Calculated properties

## slab of Ge(111) whose top-layer atoms are each capped with one H, etch step (*Ge)GeHF2 → *GeF + GeHF(g) (GeHF leaving), 1.25 nm² cell
r²SCAN+rVV10 results
length of the new Ge-F bond in the product: 1.77 Å